Simulation summary

Sb_Si substitutional impurity at the CoSi₂(110)∥Si(110) interface (0.8×10¹⁴ per cm²) was studied in DFT-r2SCAN (remark: an idealized interface; this method failed its lab check), where its ΔSBH for electrons (doped − undoped) equals -0.07 eV. the HfSiO₄/Ni₃Tc interface was studied in DFT-r2SCAN (remark: a learned potential made the glass; this method failed a lab check: effective work function on HfO₂), where its effective gate work function φm,eff equals 4.681 eV. Within r2SCAN+rVV10 with HSE06 band edges, the Cu₃Au(100) (Pm3̄m)/HfS₂(0001) (P3̄m1) interface (remark: this method failed a lab check: a barrier's change between two metals on one substrate) is found to have a φBn of 0.23 eV and a φBp of 1.61 eV. P63/mmc CrSb(0001) on Fm-3m ZrO2(111) was studied in r2SCAN+rVV10 with HSE06 band edges (remark: this method failed a lab check: a barrier's change between two metals on one substrate), where its φBn equals 0.49 eV and its φBp equals 4.50 eV. Ba0.5Ca0.5Sn0.5Ti0.5O3/La0.5Y0.5ScO3 on SrHf0.25Ti0.75O3(001) was studied in a dielectric-dependent hybrid + SOC, where its ΔEv (Ba₀.₅Ca₀.₅Sn₀.₅Ti₀.₅O₃ relative to La₀.₅Y₀.₅ScO₃) equals -0.485 eV, its calculated bandgap of Ba₀.₅Ca₀.₅Sn₀.₅Ti₀.₅O₃ equals 5.040 eV and its calculated bandgap of La₀.₅Y₀.₅ScO₃ equals 6.351 eV. Within r2SCAN+rVV10, AlN(101̄0) (P6₃mc) on NaNO₃(101̄4) (R3̄c) is found to have a work of separation W_sep of 1.12 J/m2, a d_min (film–substrate) of 1.94 Å and an interfacial dipole of 1.15 eV. Within DFT-HSE06, F in an interstitial site at the interface between TiSi(001) and the Si(111) substrate (1.95×10¹⁴ per cm²) (remark: another sort of site lies lower; the contact is strongly strained; an idealized interface; the same calculation in r2SCAN failed its lab check) is found to have an energy of an interstitial in bulk Si relative to the main interface site of 0.77 eV, an energy of an interstitial at the interface relative to the main interface site of 0.00 eV, a total energy with the impurity replacing Si in the first atomic layer of TiSi minus that with it at the main interface site of -0.03 eV and an interstitial energy in the TiSi interior with respect to the main interface site of 1.15 eV. the HfO₂/Zr₃Ir interface was studied in r2SCAN with HSE06 band edges (remark: a learned potential made the glass; doubtful), where its φBp equals 4.353 eV. PtTeS on PtTe2 was studied in r2SCAN+rVV10 (remark: unreliable, as it has next to no gap), where its interlayer adhesion energy equals 17.22 meV/Å², its interfacial distance equals 3.281 Å and its interfacial dipole equals 0.687 eV. Pnma SrZnO2(100) on C2/c LuNbO4(010) was studied in r2SCAN+rVV10 with HSE06 band edges, where its ΔEv (SrZnO₂ relative to LuNbO₄) equals 1.28 eV and its ΔEc (SrZnO₂ relative to LuNbO₄) equals -0.07 eV. Within r2SCAN+rVV10, Ir₃Si₄(100) (Pnma) on ZnSe(100) (F4̄3m) is found to have a d_min (film–substrate) of 2.47 Å and an interfacial dipole of 0.30 eV. the TiGe₂/AlGaAs₂(001) metal-semiconductor junction was studied in r2SCAN with HSE06 band edges (remark: this method failed a lab check: a barrier's change between two contacts on one III–V crystal; this method failed a lab check: a barrier's change between two nitrides or other such compounds on Si or Ge), where its φBn equals 0.81 eV and its φBp equals 0.93 eV. the ZrO₂/crystalline Ti₃WN₄ interface was studied in DFT-r2SCAN (remark: a learned potential made the glass), where its work function Φ of the detached electrode equals 2.952 eV and its unrelaxed work of adhesion equals 1.898 J/m2. Within r2SCAN+rVV10 with HSE06 band edges, Ta(110)/GaN(101̄0) is found to have a φBn of 1.11 eV. Within DFT-r2SCAN, Ga₀.₆Hf₀.₄O₁.₇/Si (remark: a learned potential made the glass; this method failed its lab check) is found to have an insulator mass density ρ of 6.637 g/cc and an optical dielectric constant of the insulator of 3.591. Within DFT-r2SCAN, largely disordered LuTi on amorphous ZrO2 with 4.5 O/nm² between them (remark: a learned potential made the glass; this method failed its lab check) is found to have an effective gate work function φm,eff of 3.431 eV.